Computed values

When a free-standing HfO2 slab (parent phase: monoclinic P21/c, orientation: (-111), cation layers: 6) (clean surfaces, 2 Nd substituting for Hf and 1 O vacancy per 44 Å² cell, dopants in the central layers) is calculated with r²SCAN+rVV10 (remark: not checked against measurements), the mean effective coordination number of Nd is 7.2, the mean bond length of Nd is 2.380 Å, the mean Bader charge of Nd is 2.17 e, the shortest distance from Nd to Nd is 3.81 Å, the shortest distance from Nd to O vacancy is 1.92 Å and the mean change in the bond vectors far from the dopants is 0.09 Å.

When the ionizing electron–Mo(CO)5 collision producing Mo(CO)4 + CO⁺ + 2e in the gas phase is calculated with ωB97M-V//ωB97X-D3(BJ) (remark: not checked against measurements), the thermochemical threshold energy at 0 K is 15.71 eV.

When the gas-phase reaction Sn(hmds)2 + H2O → Sn(hmds)(OH) + SiMe3(NHSiMe3) (hmds: bis(trimethylsilyl)amido) is calculated with r²SCAN-D4//PBE0-D3(BJ) (remark: not checked against measurements), the reaction enthalpy at 298 K is -37.9 kJ/mol.

We ran optB88-vdW//rev-vdW-DF2 on H adatom on the Ru(10-15) surface with an initial O areal density of 13.3 nm⁻² (simulation cell of 1.35 nm² in the surface plane) (remark: the same calculation in rev-vdW-DF2 missed its lab check on clean surfaces; the layer rearranges into a higher form than its reference, and a lower one may exist; the search may have missed a lower arrangement of the layer) and found that its formation energy (against H2(g)) is 0.31 eV and its change in adsorption energy from the clean surface (positive if weaker) is 0.92 eV.

We ran r²SCAN+rVV10 on an antiparallel bilayer of CdI2-type PbCl2 on InSe sliding from AbbA BaC to AbbA CbA stacking (atomic planes listed from the bottom, A/B/C for anions, layers strained to share one in-plane unit cell) (remark: not checked against measurements) and found that its lattice constant is 4.071 Å, its biaxial strain of the InSe layer is 1.64 %, its biaxial strain of the CdI2-type PbCl2 layer is -5.37 %, its change in the electrostatic potential step (vacuum above minus below) is 31.6 mV, its switchable 2D polarization (half the magnitude of the change in the vertical dipole per area) is 0.140 pC/m and its interlayer binding energy (in AbbA BaC stacking) is 12.23 meV/Å².

When the reaction WCl6* + Si* → WCl5* + SiCl* on W(110) is calculated with RPBE//rev-vdW-DF2 (remark: the path may rise further; only an estimate, as no saddle converged), the activation barrier from the separately adsorbed reactants is 0.40 eV.

We ran DFT (LDA) on 2L BN (parallel, Ab/Bc) (biaxial strain of +4%, stacking sequence read from the bottom up, capital letters denote anions) (remark: not checked against measurements) and found that its calculated band gap is 4.09 eV.

When the fcc Cu/fcc Rh (111) interface (lowest in energy among 3 small supercells, in bottom-up order, commensurate at 13:12 surface cells, at most 1.1% strain, 16° relative rotation of close-packed rows, roughly 50% of atoms randomly interchanged between the two interfacial monolayers) is calculated with RPBE (remark: the same calculation in r2SCAN missed its lab check; the mixing is imposed, and needn't be stable), the work of adhesion (between the lower Cu and the upper Rh, including the energy of unmixing) is 2.24 J/m².

We ran scalar-relativistic r²SCAN on an isolated pair of neutral Fe and As atoms (lowest electronic state found, positive if the As end is positive) and found that its dipole moment (0.25 Å apart) is -1.74 D, its dipole moment (0.3 Å apart) is -0.55 D, its dipole moment (0.35 Å apart) is 0.54 D, its dipole moment (0.4 Å apart) is 1.06 D, its dipole moment (0.45 Å apart) is 1.31 D and its dipole moment (0.5 Å apart) is 1.44 D.

When the reactant complex of the gas-phase reaction Mo(CO)5 + SiH3OH → MoH(OSiH3)(CO)5 (singlet; second reactant: a molecular model of a lone silanol, in its smallest model; surface modeled: silica) is calculated with ωB97M-V//ωB97X-D3(BJ) (remark: not checked against measurements), the enthalpy at 298 K relative to the separated reactants is -76.0 kJ/mol.

We ran ωB97M-V//ωB97X-D3(BJ) on the gas-phase dissociation WCl5(NHMe2)⁺ → WCl5 + HNMe2⁺ (remark: not checked against measurements; far from the other functionals) and found that its dissociation energy at 0 K is 1.32 eV.

When the reaction B-C + H2 → B-H + H-C of one molecule with one B-C bond in amorphous SiBCN with 8% H (modelled as Si28B24N54C8H10) (lowest found in a search over such bonds) is calculated with PBE0-D3(BJ) on r²SCAN+rVV10 geometries (remark: barely checked against measurements; the glass is a bond-switching model; this glass's gap and easiest reactions may be those of defects; probably about 0.2 eV too low, to judge by coupled cluster on molecules), the transition-state energy (relative to the free gas and the empty glass) is 0.30 eV.

We ran r²SCAN (VASP) on substitutional Bi on the Al site at the (111) intrinsic stacking fault in cubic Al (No. 225) (remark: not checked against measurements) and found that its segregation energy (on the site nearest the fault plane, negative if bound) is -0.154 eV.

When the recoil ejection of H from the surface of β-Si3N4(0001) with 6.0 Si-H and 6.0 NH per nm² (1.50 nm² slab at 0 K, outermost H with 1 bond to substrate Si, launched at 4.375 eV along the outward normal, single run) is calculated with r²SCAN molecular dynamics, the greatest force pulling the H back is 2.90 eV/Å, the rise of the H at the greatest force is 0.62 Å, the angle of its flight from the normal (as the H comes clear) is 31 degrees, the kinetic energy of its lateral motion (as the H comes clear) is 0.09 eV, the kinetic energy of the slab (as the H comes clear) is 0.03 eV and the largest displacement in the slab (as the H comes clear) is 0.08 Å.

We ran HISS on the O-site N dopant in amorphous InGaZnO (In/Ga/Zn = 2/3/1) (on a threefold-coordinated O site with Ga (1.83, 1.87 Å) and In (2.16 Å) neighbors in the pristine host) (remark: a learned potential made the glass; not checked against measurements, and a related check on crystals missed; a single hole may be bound too weakly; one site in one model) and found that its effective correlation energy U is 0.10 eV.

We ran optB88-vdW//rev-vdW-DF2 on the bond scission of adsorbed CHNH that gives CNH* and H* on molybdenum (111) (remark: the same calculation in rev-vdW-DF2 missed its lab check) and found that its activation barrier from the adsorbed reactant is 0.37 eV.

We ran r²SCAN + Landauer transport on C at the Σ7(321)[-111] symmetric tilt GB in fcc Rh (interstitial site, solute coverage 3.7 atoms/nm²) (remark: this method missed its lab check on pure metals' clean boundaries; may not be converged) and found that its specific resistance added to the clean boundary's is -0.003 fΩ m², its specific resistance is 0.500 fΩ m², its mean electron reflection probability is 53.6 % and its Landauer conductance per area is 1.072 ×10¹⁵ S/m².

When the V(O)–Y(Zr) pair in ordered Hf0.5Zr0.5O2 (Pc, monoclinic) (+1 charge state, polar o-phase, Hf and Zr ordered on alternate (001) planes, O site with O–Zr = 2.04–2.16 Å (×2) and O–Hf = 2.13 Å (×1)) is calculated with DFT-r2SCAN (remark: such values missed their lab check), the initial-state O 1s binding-energy shift from the perfect crystal (one atom 3.0 Å from the defect's centre) is 0.27 eV, the initial-state O 1s binding-energy shift from the perfect crystal (one atom 3.1 Å from the defect's centre) is 0.19 eV, the initial-state O 1s binding-energy shift from the perfect crystal (one atom 3.2 Å from the defect's centre, the lower in value of 2 sorts there) is 0.08 eV, the initial-state O 1s binding-energy shift from the perfect crystal (one atom 3.2 Å from the defect's centre, the higher in value of 2 sorts there) is 0.56 eV, the initial-state O 1s binding-energy shift from the perfect crystal (one atom 3.3 Å from the defect's centre) is 0.25 eV and the initial-state O 1s binding-energy shift from the perfect crystal (one atom 3.4 Å from the defect's centre) is 0.16 eV.

We ran r²SCAN-D4//ωB97X-D3(BJ) on an intermediate of the gas-phase ligand exchange Ni(CH2CHCH2)Cp + Al(CH3)3 → Ni(CH3)Cp + Al(CH2CHCH2)(CH3)2 (on the singlet surface, new bonds made with the old ones still present) (remark: not checked against measurements) and found that its enthalpy at 298 K relative to the separated reactants is -8.0 kJ/mol.

We ran DFT-r2SCAN on an O atom (bonded to 2 In and 2 Zn; 3.17 Å from the defect) at an O vacancy (charge 0; the missing O was bonded to 1 In, 1 Ga and 1 Zn; nearest metals Ga at 1.4 Å, In at 1.8 Å, Zn at 2.4 Å, Zn at 3.2 Å and Zn at 3.3 Å) in non-crystalline In–Ga–Zn oxide with [In]:[Ga]:[Zn] = 1:1:2 (remark: such values missed their lab check; a learned potential made the glass) and found that its quadrupole coupling C_Q of ¹⁷O is 2.30 MHz and its field-gradient asymmetry η is 0.44.

When the reaction B(C2H5)3(g) → B(C2H5)2* + C2H5* (dissociative adsorption; B(C2H5)2 goes to the N atom and C2H5 to the Ga atom) at two top atoms that surface each other across a trough (bare Ga and bare N) on clean GaN (10-10) (1.32 nm² slab cell) is calculated with r²SCAN+rVV10, the zero-point correction to the activation barrier (from the adsorbed state) is -0.04 eV, the zero-point correction to the transition-state energy (relative to the separated reactants) is -0.06 eV, the zero-point correction to the adsorption energy before reaction is -0.03 eV and the zero-point correction to the reaction energy (from the separated reactants to the product) is -0.03 eV.

When an O atom (bonded to 2 In and 1 Ga at 1.83 to 2.19 Å) in non-crystalline In–Ga–Zn oxide with [In]:[Ga]:[Zn] = 3:1:1 (melt-quench model no. 4, without defects) is calculated with r²SCAN with semicore states (remark: such values missed their lab check; a learned potential made the glass), the quadrupole coupling C_Q of ¹⁷O is 5.52 MHz.

We ran BEEF-vdW + harmonic transition-state theory on rescaled rev-vdW-DF2 geometries and vibrations on inward N diffusion at Al-terminated θ-CuAl2(001) (θ_N = 5.5 nm⁻² (4 atoms/cell), least-bound atom, IS: lowest subsurface minimum at depth ≤ 2.15 Å, FS: lowest minimum at depth 2.15–4.3 Å, rest of the adlayer still adsorbed) (remark: not checked against measurements; a whole plane shifted sideways, so it may depend on the slab's size) and found that its log10 of the rate constant in s⁻¹ (200 °C) is 2.2, its log10 of the rate constant in s⁻¹ (300 °C) is 4.1 and its log10 of the rate constant in s⁻¹ (400 °C) is 5.4.

We ran r²SCAN on HSE06 geometries on Nb on Si's site in α-quartz SiO2 (P3221) (charge -1, spin 1, about C2 symmetry, nucleus: Nb with 4 O at 1.97 to 2.02 Å, part of the defect and with the most spin) (remark: not checked against measurements) and found that its quadrupole coupling eQVzz/h of ⁹³Nb is -84.7 MHz.